Calculated properties

LDA run on YBrClI [P1̄, No. 2] finished: CBM effective mass = 1.34 mₑ
GGA-PBEsol run on coesite (silica), -1.6% uniaxial strain along [001] finished: CBM effective mass = 0.47 mₑ [experiment: SiO2 (amorphous): electron mass 0.5 m_e (film, tunnelling effective mass, thermally grown thin oxide, Fowler-Nordheim tunnelling)]
rVV10 run on C₁₀H₄O₂S₄ [P1̄, No. 2] finished: CBM effective mass = 2.43 mₑ
GGA-PBEsol run on CaSbO₃ [R3̄, No. 148], on the lattice of CaBiO3 finished: CBM effective mass = 0.48 mₑ
r²SCAN run on Cd₃Zn₂Te₄Se [Cm, No. 8], at 6 GPa finished: CBM effective mass = 0.12 mₑ
LAK run on NbVO5 [Cc] (remark: doubtful) finished: CBM effective mass = 2.02 mₑ
GGA-PBEsol run on Mg₂LiAlTe₄ [I4̄2m, No. 121] finished: CBM effective mass = 0.22 mₑ
GGA-PBEsol run on Rb₂SnH₅F [I4mm, No. 107] finished: CBM effective mass = 0.51 mₑ
GGA-PBEsol run on R-niobium pentoxide, -2% biaxial strain in the (010) plane finished: CBM effective mass = 0.52 mₑ [experiment: Nb2O5 (α): electron mass 4 m_e (oxygen-deficient, n-type, Seebeck effect)]
rVV10 run on C₁₀H₈As₃O₆Ta [C2, No. 5] finished: CBM effective mass = 1.30 mₑ
r²SCAN+D3(BJ) run on C₁₄H₄S₁₂ [P1̄, No. 2], -3% biaxial strain in the (001) plane finished: CBM effective mass = 2.43 mₑ
mBEEF run on C₁₆H₁₂O₂ [P2₁/c, No. 14] (remark: doubtful) finished: CBM effective mass = 4.74 mₑ
GGA-PBEsol run on Hf₂SnGeO₈ [I4̄m2, No. 119], +2.25% shear strain between [110] and [001] finished: CBM effective mass = 0.41 mₑ
GGA-PBEsol run on Na₂BeGeSb₂ [P3m1, No. 156] finished: CBM effective mass = 0.29 mₑ
GGA-PBEsol run on La₃LuSc₂O₉ [P3m1, No. 156], -3% biaxial strain in the (0001) plane, other dimensions held finished: CBM effective mass = 1.80 mₑ
r²SCAN run on BaSr₂CaSn₂Ti₂O₁₂ [R3m, No. 160] finished: CBM effective mass = 1.40 mₑ
r²SCAN run on InGa3Al4As8 [R3m] finished: CBM effective mass = 0.09 mₑ
SCAN run on CdBe4S3Te2 [Imm2] finished: CBM effective mass = 0.63 mₑ
r²SCAN run on CaV2Se4 [C2/m] (remark: doubtful) finished: CBM effective mass = 1.39 mₑ
MS0 run on Mg6SnO8 [Fm-3m], +1.5% biaxial strain in the (001) plane finished: CBM effective mass = 0.35 mₑ
vdW-DF-C09 run on RbAuF₆ [R3̄, No. 148] (remark: doubtful) finished: CBM effective mass = 5.69 mₑ
r²SCAN+rVV10 run on Al₅PSb₄ [R3m, No. 160], +0.5% biaxial strain in the (0001) plane finished: CBM effective mass = 0.18 mₑ
rVV10 run on oxammite (C₂H₁₀N₂O₅), +1.6% biaxial strain in the (100) plane finished: CBM effective mass = 1.77 mₑ
HSE run on RbYBiH [R3m, No. 160], on the lattice of RbInBiH finished: CBM effective mass = 1.64 mₑ